Q: What does r2SCAN give for substitutional nitrogen (N_O) near the interface in an amorphous SiO2-on-InGaZnO4 stack, both layers amorphous (3.0 Å from interface 1 in a-InGaZnO4, coordinated by 1 Ga, 1 In and 2 Zn) (remark: one site in one model; one charge is only metastable; the glass itself may hold the carrier; includes a wider rearrangement of the stack; not converged with the cell's size; an unsure charge correction; its depth differs with its charge; the same calculation in HSE06 missed its lab check)?
A: The transition level above valence band of amorphous InGaZnO4 (+4/+3) is 1.64 eV and the transition level above valence band of amorphous InGaZnO4 (+3/+2) is 1.57 eV.

Q: What does TASK give for Ti on Al's site near the interface of amorphous Al2O3 on amorphous InGaZnO4 (0.5 Å into the amorphous Al2O3 from interface 2, at a site bonded to 4 O) (remark: one site in one model; one charge is only metastable; the same calculation in HSE06 missed its lab check)?
A: The transition level above valence band of amorphous InGaZnO4 (+1/0) is 3.37 eV.